Simulation summary

Pt4Ag3 (R3) | PET-OMAD-S (machine-learned potential) | lowest optical phonon at the zone centre (negative if imaginary) 92.31 cm⁻¹
tetragonal Cd3Se4Sn (I4/mmm) | PET-OMat-S (machine-learned potential) | volume 24.6 Å³/atom
Ga3Al2P4Sb (R3m), -0.75% biaxial strain in the (11-20) plane | PBEsol | volume 21.6 Å³/atom
Sn3S (Pmm2) | r²SCAN | lattice constant a 4.238 Å | lattice constant b 5.863 Å | lattice constant c 4.357 Å | density 5.955 g/cm³ | mean distance to the nearest neighbour 2.805 Å
monoclinic ordered Cd0.5Hg0.5SnSe2 (P2/m) | PET-OMat-S (machine-learned potential) | lowest optical phonon at the zone centre (negative if imaginary) 28.63 cm⁻¹
FeGe2F6 (P-1), -3% biaxial strain in the (001) plane | HSE06 | theoretical band gap 3.38 eV
cubic Cl6NaRb2Sm (Fm-3m), at the lattice parameters of Cs2NaSmCl6 | PBEsol+SOC | largest spin moment on one atom 4.975 μB | largest orbital moment on one atom, in size 2.430 μB
orthorhombic CeCoSi2 (Cmcm) | PBEsol | volume 16.2 Å³/atom
triclinic C6H10INO2 (P-1), P = 4 GPa | rVV10 | hole mass (harmonic mean over directions) 2.279 m_e
monoclinic CdPb2S2Se2Sn (Pm), (100)-plane biaxial strain: +1.6% | r²SCAN | energy relative to the unstrained cell 2.445 meV/atom | mean in-plane stress, positive in tension 0.897 GPa
trigonal CInNbTa (P-3m1), at the lattice parameters of NbVInC | r²SCAN | bulk modulus 245 GPa
cubic Cl2Po (Fm-3m) | PET-MAD-S 1.6 (machine-learned potential) | energy relative to the P4/mmm structure 163.2 meV/atom
rhombohedral Al2Ca (R-3m) | r²SCAN | density of states within about 0.2 eV of the Fermi level 0.387 states/eV per atom | mean Fermi velocity 7.749 10⁵ m/s
trigonal Co2PtSi4W2 (P3m1) | HSE03+SOC | theoretical band gap 0.00 eV
tetragonal Te4V5 (I4/m), +2.25% shear, axes [001] and [110] | r²SCAN (remark: doubtful: the cells may be in different spin or electronic states, so their differences needn't come from the stated change) | density of states within about 0.2 eV of the Fermi level 0.411 states/eV per atom | spin polarisation near the Fermi level -17.68 % | largest spin moment on one atom 1.671 μB
coesite (silicon(IV) oxide) (C2/c), (100)-plane biaxial strain: -2% | GW (G0W0@r²SCAN) | onset of strong absorption (10 per μm) 10.77 eV | reflectance at 589 nm 4.210 % | refractive index at 589 nm 1.516 | extinction coefficient at 589 nm 0.000 | refractive index at 193 nm 1.586 | extinction coefficient at 193 nm 0.000 [observed: unstrained SiO2 (coesite, C2/c): refractive index = 1.596 (single value)]